Calculated properties

| Formula | Symmetry | Functional | Bulk elastic modulus [GPa] |
|---|---|---|---|
| CuC6H8O4·2H2O | P-1, no. 2 | r²SCAN+rVV10 | 34 |